First-principles data

Sr5O3 [P21/m] was studied in r2SCAN, where its cell volume per atom equals 26.0 Å³ per atom.
Ba2FeCrO5 [P-3m1] was studied in r2SCAN+U, where its theoretical band gap equals 0.66 eV.
Within r2SCAN, ordered LiGa0.75Al0.25Ge [No. 115] is found to have a bulk modulus of 59 GPa.
LaLuTe3 [No. 63] was studied in r2SCAN+rVV10, where its magnetic moment per atom equals 0.00 μ_B/atom.
Within r2SCAN+rVV10, Co3Ag3Sb4 [No. 12] is found to have a magnetic moment per atom of 0.00 μ_B/atom.
Within r2SCAN, V3GeH [No. 131] is found to have a formation energy of -0.38 eV atom⁻¹.
Within r2SCAN+U, CaCu3O4 [No. 223] is found to have a highest magnetic moment on any atom of 0.59 μ_B, a saturation magnetization of 0.00 T and an energy change from FM to the most stable non-FM ordering of -74 meV per magnetic atom.
LiScSn [No. 216] was studied in r2SCAN, where its cell volume per atom equals 20.9 Å³ per atom.